Computed values

Task: estimate the r2SCAN meta-GGA result for a (111)-oriented L12 LaPd₃ surface (9.6 Å slab) (remark: doubtful: it includes the strain energy of another functional's geometry).
Answer: specific surface energy 1.17 J/m²